{"formula": "Cu₁₁Al", "sg": "No. 189", "case": "substitutional Pd on the Cu site (site 4 of 4), 1 out of 33", "xc": "LDA", "remark": "doubtful", "D(E) averaged from about 0.4 eV below to about 0.4 eV above EF [states/eV per atom]": 0.290}
{"formula": "Ti₃SiC", "sg": "No. 63", "case": "substitutional Zr on the Ti site (14-fold site), 1 out of 18", "xc": "LDA", "D(E) averaged from about 0.4 eV below to about 0.4 eV above EF [states/eV per atom]": 0.609}
{"formula": "Ru3RhAl4", "sg": "P4/mmm", "case": "Cd substituting for Al (next to 4 Rh and 4 Ru), 1 in 16", "xc": "TM", "D(E) averaged from about 0.4 eV below to about 0.4 eV above EF [states/eV per atom]": 0.623}
{"formula": "Y3GeTe2", "sg": "C2/m", "case": "Cl substituting for Te (site 1 of 3), 1 in 12", "xc": "r²SCAN", "D(E) averaged from about 0.4 eV below to about 0.4 eV above EF [states/eV per atom]": 0.344}
{"formula": "B-type dieuropium trioxide", "case": "substitutional Zr on the Eu site (site 3 of 3), 1 out of 12", "xc": "r²SCAN", "D(E) averaged from about 0.4 eV below to about 0.4 eV above EF [states/eV per atom]": 0.500, "spin polarisation in the vicinity of the Fermi level [%]": 100, "net magnetic moment of the simulation cell (spin only) [μ_B]": 67, "highest spin magnetic moment among all atomic sites [μ_B]": 6.106}
{"formula": "Ti₄VO₈", "sg": "No. 12", "xc": "PBEsol", "D(E) averaged from about 0.4 eV below to about 0.4 eV above EF [states/eV per atom]": 0.441, "spin polarisation in the vicinity of the Fermi level [%]": 23.72, "highest spin magnetic moment among all atomic sites [μ_B]": 1.035}
{"formula": "shandite Co₃Sn₂Se₂", "xc": "r2SCAN+rVV10", "D(E) averaged from about 0.4 eV below to about 0.4 eV above EF [states/eV per atom]": 0.402, "spin polarisation in the vicinity of the Fermi level [%]": -36.90, "highest spin magnetic moment among all atomic sites [μ_B]": 1.441}
{"formula": "BaAuAl₆", "sg": "No. 123", "case": "neutral Ba-on-Al antisite defect (5-fold site), 32-atom simulation cell", "xc": "r2SCAN+SOC", "D(E) averaged from about 0.4 eV below to about 0.4 eV above EF [states/eV per atom]": 0.299}
{"formula": "Ti₂WNi", "sg": "No. 225", "xc": "HSE06", "D(E) averaged from about 0.4 eV below to about 0.4 eV above EF [states/eV per atom]": 0.403}
{"formula": "Sr₄Mg₃Al", "sg": "No. 123", "xc": "BEEF-vdW", "D(E) averaged from about 0.4 eV below to about 0.4 eV above EF [states/eV per atom]": 0.792}
{"formula": "TaTi₂SnS₈", "sg": "No. 12", "case": "neutral missing S atom (site 3 of 4), 24-atom simulation cell", "xc": "TM", "D(E) averaged from about 0.4 eV below to about 0.4 eV above EF [states/eV per atom]": 0.390}
{"formula": "fluorite-type AuIn₂", "case": "substitutional Cr on the Au site, 1 out of 8", "xc": "LDA", "D(E) averaged from about 0.4 eV below to about 0.4 eV above EF [states/eV per atom]": 0.390, "spin polarisation in the vicinity of the Fermi level [%]": -5.68, "net magnetic moment of the simulation cell (spin only) [μ_B]": 3.736, "highest spin magnetic moment among all atomic sites [μ_B]": 3.014}
{"formula": "MgRhCu₂", "sg": "No. 123", "case": "neutral H at an interstitial site, 32-atom simulation cell", "xc": "r²SCAN", "D(E) averaged from about 0.4 eV below to about 0.4 eV above EF [states/eV per atom]": 0.448}
{"formula": "Tb3Mn3Ga2Si", "sg": "P31m", "xc": "PBEsol", "D(E) averaged from about 0.4 eV below to about 0.4 eV above EF [states/eV per atom]": 2.847, "spin polarisation in the vicinity of the Fermi level [%]": -76.48, "highest spin magnetic moment among all atomic sites [μ_B]": 5.922}
{"formula": "Hf4NiGe", "sg": "I422", "xc": "MS-PBEl", "D(E) averaged from about 0.4 eV below to about 0.4 eV above EF [states/eV per atom]": 1.065}
{"formula": "V (vanadium metal)", "sg": "No. 229", "case": "substitutional Ti dopant, Ti doping level: 6.25%", "xc": "PBEsol", "D(E) averaged from about 0.4 eV below to about 0.4 eV above EF [states/eV per atom]": 1.641}